Simulation summary

## SnCdAg2Te4 (I-42m, tetragonal)
G0W0@r²SCAN, with spin-orbit coupling where it matters, averaged at 300 K, over all directions results
avg. mh* at the G0W0 level: 0.444 m_0

## LiBS2 (I-42d, tetragonal), start: r²SCAN, carriers: holes
G0W0@r²SCAN, with spin-orbit coupling where it matters, averaged at 300 K, over all directions results
avg. mh* at the G0W0 level: 0.52 m_0

## SnCaSr (Pnma, orthorhombic)
G0W0@r²SCAN, with spin-orbit coupling where it matters, averaged at 300 K, over all directions results
avg. mh* at the G0W0 level: 0.483 m_0

## TiMgN2 (R-3m, rhombohedral)
G0W0@r²SCAN, with spin-orbit coupling where it matters, averaged at 300 K, over all directions results
avg. mh* at the G0W0 level: 0.546 m_0

## chalcopyrite InLiTe2 (I-42d, tetragonal)
G0W0@r²SCAN, with spin-orbit coupling where it matters, averaged at 300 K, over all directions results
avg. mh* at the G0W0 level: 0.619 m_0

## GaIn3P4 (P-43m, cubic)
G0W0@r²SCAN, with spin-orbit coupling where it matters, averaged at 300 K, over all directions results
avg. mh* at the G0W0 level: 0.569 m_0

## rhombohedral GaLaO3
G0W0@r²SCAN, with spin-orbit coupling where it matters, averaged at 300 K, over all directions results
avg. mh* at the G0W0 level: 1.34 m_0

## WBi2O6 (Aea2, orthorhombic)
G0W0@r²SCAN, with spin-orbit coupling where it matters, averaged at 300 K, over all directions results
avg. mh* at the G0W0 level: 3.41 m_0

## SrSbO2Cl (Cmcm)
G0W0@r²SCAN, with spin-orbit coupling where it matters, averaged at 300 K, over all directions results
avg. mh* at the G0W0 level: 2.561 m_0